Calculated properties

O_N–V_Al in wurtzite aluminum nitride (P6₃mc, hexagonal) (charge 0, spin 1, about Cs symmetry, nucleus: Al with 4 N at 1.88 to 1.89 Å, 1.88 Å from the atom with the most spin, mean of 2 alike) was studied in HSE06 hybrid DFT (remark: the isotropic part lacks core polarization), where its ²⁷Al Fermi contact coupling A_iso equals -11.9 MHz and its ²⁷Al dipolar hyperfine coupling b (A∥ = a_iso + 2b) equals 0.81 MHz. Si_Al–V_Al in sapphire (alumina) (charge -1, spin 1/2, about C1 symmetry, nucleus: Al with 6 O at 1.91 to 1.93 Å, part of the defect, 3.75 Å from the atom with the most spin) was studied in PBEsol on HSE06 geometries (remark: the isotropic part lacks core polarization), where its ²⁷Al Fermi contact coupling A_iso equals -0.66 MHz and its ²⁷Al dipolar hyperfine coupling b (A∥ = a_iso + 2b) equals 0.27 MHz.